{"formula": "MgSnZn2O4", "sg": "Pm", "xc": "MACE-MPA-0 (machine-learned potential)", "lowest optical phonon at the zone centre (negative if imaginary) [cm⁻¹]": 70.28}
{"formula": "TaHfSe4", "sg": "P-6m2", "xc": "PBE+D3(BJ)", "lowest optical phonon at the zone centre (negative if imaginary) [cm⁻¹]": 27.18}
{"formula": "IrRh", "sg": "P4/mmm", "case": "biaxial ε_∥ = -2.25%, (001) plane", "xc": "vdW-DF-cx", "lowest optical phonon at the zone centre (negative if imaginary) [cm⁻¹]": 170.1}
{"formula": "Ge2Sn2SeTe3", "sg": "P4/mmm", "xc": "MACE-MPA-0 (machine-learned potential)", "lowest optical phonon at the zone centre (negative if imaginary) [cm⁻¹]": -99.32}
{"formula": "Al2SbBr", "sg": "Cm", "xc": "PET-OMAD-S+D3(BJ) (machine-learned potential)", "lowest optical phonon at the zone centre (negative if imaginary) [cm⁻¹]": -28.93}
{"formula": "aphthitalite (K3NaS2O8)", "xc": "DFT-PBEsol", "lowest optical phonon at the zone centre (negative if imaginary) [cm⁻¹]": 36.06, "mean electronic relative permittivity": 2.371, "long-wavelength refractive index (mean over directions)": 1.540, "birefringence (extraordinary less ordinary index)": 0.014, "experimental value": "refractive index 1.4996 (glaserite, single crystal, at 589 nm, along c), size of the birefringence 0.006 (glaserite)"}
{"formula": "Sn2GeSiO8", "sg": "P2/m", "case": "-3% biaxial strain in the (001) plane, other dimensions held", "xc": "DFT-PBEsol", "lowest optical phonon at the zone centre (negative if imaginary) [cm⁻¹]": 117.1, "mean electronic relative permittivity": 4.067, "long-wavelength refractive index (mean over directions)": 2.017}
{"formula": "MoSSe", "sg": "P-6m2", "case": "biaxial ε_∥ = +2%, (0001) plane", "xc": "DFT (LDA)", "lowest optical phonon at the zone centre (negative if imaginary) [cm⁻¹]": 30.85}
{"formula": "ordered Cd0.75Zn0.25S", "sg": "P-43m", "xc": "DFT-PBEsol", "lowest optical phonon at the zone centre (negative if imaginary) [cm⁻¹]": 54.37}
{"formula": "Lu3InGaN5", "sg": "R3m", "xc": "SevenNet-l3i5 (machine-learned potential)", "lowest optical phonon at the zone centre (negative if imaginary) [cm⁻¹]": 51.87}
{"formula": "Sc2YN3", "sg": "I4/mmm", "xc": "PET-OMat-S (machine-learned potential)", "lowest optical phonon at the zone centre (negative if imaginary) [cm⁻¹]": 111.6}
{"formula": "Ga5SbAs6", "sg": "Pmm2", "xc": "GFN1-xTB (tight binding)", "lowest optical phonon at the zone centre (negative if imaginary) [cm⁻¹]": 35.98}
{"formula": "TaVSe5", "sg": "I4mm", "xc": "MACE-MPA-0 (machine-learned potential)", "lowest optical phonon at the zone centre (negative if imaginary) [cm⁻¹]": -60.85}
{"formula": "gallium(II) sulfide", "sg": "P-6m2", "xc": "PBE+D3(BJ)", "lowest optical phonon at the zone centre (negative if imaginary) [cm⁻¹]": 26.05, "mean electronic relative permittivity": 6.588, "experimental value": "GaS (hexagonal, P63/mmc): electronic permittivity 6.7 (in the basal plane)"}
{"formula": "PTaO4", "sg": "Cmmm", "case": "+3% uniaxial strain along [010]", "xc": "PET-OMAD-S (machine-learned potential)", "lowest optical phonon at the zone centre (negative if imaginary) [cm⁻¹]": 174.2}
{"formula": "Sc2AlN3", "sg": "Imm2", "xc": "DFT-PBEsol", "lowest optical phonon at the zone centre (negative if imaginary) [cm⁻¹]": 174.1, "mean electronic relative permittivity": 6.256, "long-wavelength refractive index (mean over directions)": 2.501}